Simulation summary

We ran rev-vdW-DF2 on the (11-20) surface of Si4CGe3 (P3m1) (3.7 Å film) and found that its electron affinity is 4.55 eV.

When a (11-20)-oriented slab of BaCdOS (thickness ≈ 8 Å, indices referred to the ordered cell, Pb substituted for the outermost Ba) is calculated with HISS+SOC, the electron affinity is 2.73 eV.

We ran r2SCAN+D3(BJ) on a 2D slab of In2S2Se (R-3m) (number of layers: 2) (remark: doubtful: the cells may differ in a second way, such as a distortion that only some of them made, so their differences needn't come from the stated change) and found that its electron affinity is 5.56 eV.

We ran HLE17 on the (11-20) surface of K2AgCoH6 (P-3m1) (11.2 Å film) and found that its electron affinity is 2.57 eV.

We ran GAM on the (010) ordered K0.6Na0.4I surface (Immm) (6.8-Å-thick slab) and found that its electron affinity is 1.99 eV.

We ran PBEsol on the (100) BaCdBiF surface (P4/nmm) (6.9-Å-thick slab) and found that its electron affinity is 2.74 eV.

When the (100) surface of Sr2CeO4 (Pbam) (12.1 Å film) is calculated with HSE06, the electron affinity is 2.54 eV.

When a (11-20)-oriented slab of TlCdInBr6 (about 10 Å thick, with chlorine in place of the outermost bromine) is calculated with r2SCAN, the electron affinity is 4.00 eV.